Computed values

compound  symmetry  system  theory  remark  result
IrF5  C2/c  (510) surface, ending in F over half a plane of F, half a plane of F, F, 2 Ir and 4 F, from the bulk band edges  r2SCAN+rVV10  -  CBM depth below vacuum 8.23 eV
Sn3TeSe8  R-3m  vacancy on the Sn sublattice  r2SCAN+rVV10 with HSE06 band edges  further charges may be stable  (2+/0) level relative to the valence band maximum 0.16 eV; (2+/0) level's depth below the conduction band minimum 0.14 eV
MgAl2S4 (magnesium thioaluminate)  Pnma  vacancy on the Mg sublattice, in the growth that favours it most  r2SCAN with HSE06 band edges  further charges may be stable  defect formation energy ΔHD,q (q = +4, EF = EV) -0.32 eV; defect formation energy ΔHD,q (q = +3, EF = EV) 0.10 eV; defect formation energy ΔHD,q (q = +2, EF = EV) 0.36 eV; defect formation energy ΔHD,q (q = +1, EF = EV) 1.62 eV; defect formation energy ΔHD,q (q = 0, EF = EV) 2.38 eV; defect formation energy ΔHD,q (q = -1, EF = EV) 3.46 eV
Ti3MoC4(01-18) slab  R-3m  Ti3MoC4 termination above Ti3MoC4  r2SCAN  -  tensile surface stress τ averaged over in-plane directions 3.6 N/m
Mo2SbS2  P21/m  neutral vacancy on the S sublattice, site 2e at 0.74 0.25 0.01, S-rich  r2SCAN  -  energy of formation 3.18 eV
Y2OS2  P21/c  interstitial O  DD-RSH-CAM  -  (2+/0) level relative to the valence band maximum 0.68 eV; (2+/0) level's depth below the conduction band minimum 3.37 eV; (0/2−) level relative to the valence band maximum 2.25 eV; (0/2−) level's depth below the conduction band minimum 1.80 eV
Ca2Pd3In  R-3m  (0001) surface, ending in In over Ca  r2SCAN  -  E_vac − EF 3.74 eV
CsCl-type SmTl(111) slab  -  Sm termination above Tl and, on the other side, Tl termination above Sm  r2SCAN  -  average surface formation energy 0.97 J/m²; average tensile surface stress (τ11 + τ22)/2 1.2 N/m
CaCN2  R-3m  Li on Ca's site, in the growth that favours it most  r2SCAN with HSE06 band edges  further charges may be stable  formation energy (EF = Eg/2) 1.39 eV
Si2(CN2)N2  Aea2  Ga-on-C substitution, in equilibrium with the phases into which the crystal would decompose  r2SCAN with HSE06 band edges  further charges may be stable  defect formation energy ΔHD,q (q = 0, EF = EV) 4.65 eV; defect formation energy ΔHD,q (q = -1, EF = EV) 6.80 eV
rhombohedral barium titanate  R3m  Ru-on-Ti substitution  r2SCAN with HSE06 band edges  -  PL FWHM (300 K, hole capture, initial charge 0) 0.61 eV
La5Nb2O12  C2/m  (100) surface, ending in 2 La over 4 O  r2SCAN  The ionisation energy lies outside the usual range, so it may be wrong  lowest empty surface level below the bottom of the conduction band 0.29 eV; tensile surface stress τ averaged over in-plane directions 0.2 N/m
AlN (aluminum nitride)  P63mc  diffusion of interstitial Hf, wurtzite, +4 charge state  r2SCAN  In r2SCAN a form with the displaced host atom further from the guest, or the host further rearranged, lies up to 0.6 eV below the lowest compact form  migration barrier in the (0 0 1) plane 1.80 eV; upper bound for the barrier height of long-range 3-D migration 2.32 eV
Y4SnTe3(101) slab  I4/mmm  YTe termination above YTe and YSn and, on the other side, YTe termination above YSn  r2SCAN+rVV10  -  average surface formation energy 0.88 J/m²; average tensile surface stress (τ11 + τ22)/2 0.9 N/m
LaMg2NbN4  Pmn21  Li-on-Mg substitution  r2SCAN with HSE06 band edges  further charges may be stable  no. of unpaired electrons for defect charge +1 0.00; no. of unpaired electrons for defect charge 0 1; no. of unpaired electrons for defect charge -1 0.00
Sr2CaP2  Ibam  C on P's site  r2SCAN+rVV10 with HSE06 band edges  -  no. of unpaired electrons for defect charge +2 1; no. of unpaired electrons for defect charge 0 1; no. of unpaired electrons for defect charge -1 0.00